Computed values

formula  symmetry  system  functional  remark  result
Ag  Fm-3m  jump of one solute Ga atom into a neighboring Ag vacancy, 2.9 Å jump with fractional vector 0, 0.5, 0.5  RPBE  not checked against measurements  saddle-point energy relative to the initial state 0.24 eV
gas-phase ion-pair formation e⁻ + HiPr-fmd → CH3CHNCHNHCH(CH3)2⁺ + CH3⁻ + e⁻  -  parent molecule: N,N'-diisopropylformamidine  ωB97M-V//ωB97X-D3(BJ)  not checked against measurements  reaction threshold energy from thermochemistry at 0 K 8.68 eV
Ti(cyclo[CCHCHCHCH])Cp adsorbed on Al-terminated Al3Ti(110)  -  -  rev-vdW-DF2  this method missed its lab check  energy of formation from Ti(s), CH4(g) and H2(g) 9.44 eV
bare bixbyite In2O3(111)  -  reaction InCl3(THF)* + 3 H* (on O) → In vacancy holding 3 H + InCl3(THF)(g) at a top In atom (originally bonded to 5 O), 1.78 nm² cell  RPBE//r²SCAN+rVV10  not checked against measurements; a state may be metastable; the last uptake includes an O atom's return to its site  desorption energy (E_des) of the etch product 0.96 eV
amorphous InGaZnO4 quenched at 3 K/ps  -  Zn atom (bonded to 4 O; 2.58 Å from the defect) at interstitial H (charge +1; as a hydroxyl; nearest metals Zn at 2.6 Å, Ga at 2.6 Å, Zn at 2.7 Å, In at 2.8 Å and In at 3.2 Å)  r2SCAN  such values missed their lab check; a learned potential made the glass; includes a lasting rearrangement of the glass; the sign means little, as η is near 1  C_Q(⁶⁷Zn) -24.1 MHz; ηQ 0.98
V_O in a-In-Zn-O (In:Zn = 1:1)  -  162-atom sample no. 3  r2SCAN  a learned potential made the glass; not checked against measurements  percolation barrier for migration, referenced to the deepest site, charge +2 0.79 eV
non-crystalline In–Ga–Zn oxide with [In]:[Ga]:[Zn] = 1:3:2  -  H atom (of a hydroxyl; nearest O at 0.987 and 1.71 Å; its O has Ga at 1.89 Å (which has 5 O), Ga at 1.94 Å (5 O)) at an O vacancy holding two H (charge +2; as one H on metal and a hydroxyl; the missing O was bonded to 1 Ga and 3 Zn; nearest metals Ga at 1.7 Å, Zn at 2.1 Å, Zn at 2.2 Å, Zn at 2.7 Å and Ga at 3.0 Å)  HSE06 on r²SCAN geometries  such values missed their lab check, which had only other elements; a learned potential made the glass; includes a lasting rearrangement of the glass  quadrupolar coupling C_Q(²H) 0.224 MHz; ηQ 0.10
am-SiO2 with a surface concentration of 4.1 Si-CH3 moieties per nm²  -  surface C atom (bonded to 3 H, and to C of the adsorbate; 1.3 Å above the adsorbate-free surface's top heavy atom) beside reacted 3-hexyne (turned into C7H13 (with CH3 from the slab, on Si)), coverage 0.69 per nm²  r²SCAN+rVV10  one small patch, and a learned potential made the glass; other products may be lower  d_C-H 1.09 Å; bond length from surface C to adsorbate C 1.50 Å
Al substituting for Ni at the Σ5 (210)[001] symmetric tilt grain boundary in CsCl-type NiAl  -  2.73 solute atoms per nm²  LAK + Landauer transport  the same calculation in r2SCAN missed its lab check on pure metals' clean boundaries; may not be converged  solute-induced increase in specific grain boundary resistance 0.168 fΩ m²; specific resistance 1.02 fΩ m²; mean electron reflection probability 50.8 %; Landauer conductance divided by cross-sectional area 0.4990 ×10¹⁵ S/m²
the gas-phase reaction GeH3(NEt2) → GeH2(NEt2) + H  -  -  a collision-limit estimate on r²SCAN-D4//PBE0-D3(BJ)  not checked against measurements  common logarithm of an upper bound on the high-pressure-limit rate constant in s⁻¹ at 200 °C -17.8; common logarithm of an upper bound on the high-pressure-limit rate constant in s⁻¹ at 300 °C -11.7; common logarithm of an upper bound on the high-pressure-limit rate constant in s⁻¹ at 400 °C -7.5
excess nitrogen atom in a-TaN  -  mean over cells  r2SCAN  not checked against measurements; the glass itself settled at a site, which makes this unsure; a most stable site has a host atom moved to another place, and a lower one may have been missed; exchange with the host's own atoms wasn't searched, and may be easier; a learned potential made the glass  zero-point correction to the activation energy of diffusion -0.03 eV
the reaction Ir(MeCp)(cod)* → Ir(cyclo[CCH2CH2CHCHCH2CH2CH])(MeCp)* + H* on Ir(111) precovered with 5.6 NH per nm²  -  1.61 nm² cell, cod: 1,5-cyclooctadiene  harmonic transition-state theory on r²SCAN+rVV10//rev-vdW-DF2  the same calculation in rev-vdW-DF2 missed its lab check on clean surfaces' barriers; the layer has a lower arrangement that the search missed; the search may have missed a lower arrangement of the layer; any barrier to entering the layer is left out; may be too fast, as any rise to the separated fragments isn't counted  decadic logarithm of the reactive sticking coefficient at 300 °C in the absence of blocking by the layer -1.2